Computed values

Crystal & Symmetry & Case & Method & Remark & ΔE_sub [eV] \\
\hline
2H-tantalum diselenide & P63/mmc & Fe_Ta center, 1 of 8 replaced & TM & doubtful: it includes the strain energy of another functional's geometry & 1.58 \\